Simulation summary

Pd2Al3 (space group I4/mmm) was studied in r2SCAN, where its CIE L* equals 80, its colour parameter a* equals -3, its CIELAB b* (+ yellow, − blue) equals 2 and its C* equals 3.

Y4NiS3 (space group P2/c) was studied in r2SCAN, where its CIE L* equals 64, its colour parameter a* equals 0.00, its CIELAB b* (+ yellow, − blue) equals 7 and its C* equals 7.

Within r2SCAN, Fe2Ni7 (space group P-31m) is found to have a CIE L* of 85, a colour parameter a* of 0.00, a CIELAB b* (+ yellow, − blue) of 1 and a C* of 1.

Within r2SCAN, HfTiGe2Sb2 (space group P4mm) is found to have a CIE L* of 78, a colour parameter a* of -1, a CIELAB b* (+ yellow, − blue) of 0.00 and a C* of 1.

Pu3F8 (space group Pm-3m) was studied in r²SCAN+U, where its CIE L* equals 30, its colour parameter a* equals 3, its CIELAB b* (+ yellow, − blue) equals -7 and its C* equals 8.

YAu8Al2 (space group C2/m) was studied in r2SCAN, where its CIE L* equals 84, its colour parameter a* equals 1, its CIELAB b* (+ yellow, − blue) equals 3 and its C* equals 3.

SrNi3Ge2 (space group C2/m) was studied in r2SCAN, where its CIE L* equals 76, its colour parameter a* equals 2, its CIELAB b* (+ yellow, − blue) equals 9 and its C* equals 9.

Cr2IrC (space group P63/mmc) was studied in r2SCAN, where its CIE L* equals 85, its colour parameter a* equals -1, its CIELAB b* (+ yellow, − blue) equals -1 and its C* equals 1.

Mg2RhSi3 (space group P6_3/mmc) was studied in r2SCAN, where its CIE L* equals 82, its colour parameter a* equals -5, its CIELAB b* (+ yellow, − blue) equals -2 and its C* equals 5.

Within r2SCAN, skutterudite LaOs4As12 is found to have a CIE L* of 73, a colour parameter a* of 1, a CIELAB b* (+ yellow, − blue) of -3 and a C* of 3.

Bi2AsS (space group R-3m) was studied in r²SCAN+rVV10, where its CIE L* equals 91, its colour parameter a* equals -1, its CIELAB b* (+ yellow, − blue) equals -1 and its C* equals 2.

LaAu4Ga (space group Cmcm) was studied in r2SCAN, where its CIE L* equals 83, its colour parameter a* equals 0.00, its CIELAB b* (+ yellow, − blue) equals 12 and its C* equals 12.

Within r2SCAN, Mg3Ni2Si4 (space group C2/m) is found to have a CIE L* of 75, a colour parameter a* of 2, a CIELAB b* (+ yellow, − blue) of -5 and a C* of 6.

Within r²SCAN+rVV10, La6Sb3Se2S (space group C2/m) is found to have a CIE L* of 61, a colour parameter a* of -3, a CIELAB b* (+ yellow, − blue) of -4 and a C* of 5.

Within r2SCAN, SrRu2Zn2C (space group P4/mmm) is found to have a CIE L* of 73, a colour parameter a* of 1, a CIELAB b* (+ yellow, − blue) of -3 and a C* of 3.

Within r²SCAN+rVV10, CsTlPbBi2 (space group I-4m2) is found to have a CIE L* of 74, a colour parameter a* of 2, a CIELAB b* (+ yellow, − blue) of -3 and a C* of 4.

Within r2SCAN, Y3NiIr2In3 (space group P-62m) is found to have a CIE L* of 78, a colour parameter a* of -2, a CIELAB b* (+ yellow, − blue) of 2 and a C* of 3.

Y3TiPd12 (space group P4/mmm) was studied in r2SCAN, where its CIE L* equals 76, its colour parameter a* equals 2, its CIELAB b* (+ yellow, − blue) equals -5 and its C* equals 6.

Yb3Sn5 (space group Cmcm) was studied in r2SCAN, where its CIE L* equals 84, its colour parameter a* equals -1, its CIELAB b* (+ yellow, − blue) equals 3 and its C* equals 3.

Within r2SCAN, Sc8NSe3S3 (space group R-3m) is found to have a CIE L* of 74, a colour parameter a* of -3, a CIELAB b* (+ yellow, − blue) of 22 and a C* of 22.

Within r2SCAN, pyrochlore gadolinium iridate is found to have a CIE L* of 47, a colour parameter a* of -3, a CIELAB b* (+ yellow, − blue) of -9 and a C* of 10.

Within r²SCAN+rVV10, laitakarite (Bi4Se3) is found to have a CIE L* of 78, a colour parameter a* of -1, a CIELAB b* (+ yellow, − blue) of -6 and a C* of 6.

Au8InAl2 (space group C2/m) was studied in r2SCAN, where its CIE L* equals 87, its colour parameter a* equals 1, its CIELAB b* (+ yellow, − blue) equals 5 and its C* equals 5.

AuInSn (space group Pnma) was studied in r2SCAN, where its CIE L* equals 90, its colour parameter a* equals -3, its CIELAB b* (+ yellow, − blue) equals 6 and its C* equals 7.